TiMo7 in P4/mmm, -3% biaxial strain in the (001) plane by EAM (force field) => energy relative to the unstrained structure 38.95 meV/atom, average of the two in-plane principal stresses (tension taken as positive) -13.10 GPa